Calculated properties

Task: estimate the LAK on r²SCAN geometries result for an O atom (bonded to 1 In and 3 Zn; 3.29 Å from the defect) at an O vacancy holding one H (charge -1; as H on metal; the missing O was bonded to 3 In and 1 Zn; nearest metals In at 2.1 Å, In at 2.1 Å, Zn at 2.2 Å, In at 2.6 Å and Zn at 3.7 Å) in amorphous In-Ga-Zn oxide (In:Ga:Zn = 10:1:1) (remark: such values missed their lab check; a learned potential made the glass; it may ionize in a larger cell; metals trap two of the electrons, and in HSE06 such forms are almost never as stable as charge +1; the sign means little, as η is near 1).
Answer: ¹⁷O quadrupolar coupling constant C_Q -1.80 MHz

Task: estimate the G0W0@ωB97X-D3(BJ)//ωB97X-D3(BJ) result for gaseous CrI2 (name: chromium diiodide) (remark: not checked against measurements).
Answer: IE of occupied level 1, numbered from the top with degenerate levels merged 9.2 eV, IE of occupied level 2, numbered from the top with degenerate levels merged 9.7 eV, IE of occupied level 3, numbered from the top with degenerate levels merged 10.0 eV, IE of occupied level 4, numbered from the top with degenerate levels merged 10.1 eV, IE of occupied level 5, numbered from the top with degenerate levels merged 10.1 eV and IE of occupied level 6, numbered from the top with degenerate levels merged 10.4 eV

Q: What does rev-vdW-DF2 give for RuCp2 adsorbed on bare WC(0001), ending in W (adsorbed as the whole molecule, 1.14 per square nanometre) (remark: the same calculation in r2SCAN+rVV10 missed its lab check; partly dissociated, with a bond stretched by over 18%)?
A: The E_slab+ads − E_slab − E_ads,free is -3.28 eV.

Task: estimate the RPBE//rev-vdW-DF2 result for the reaction CHCCHCHCCH2C* → CHCCHCHC* + CH2C* on Ir(100).
Answer: forward activation barrier from the adsorbed reactant 1.10 eV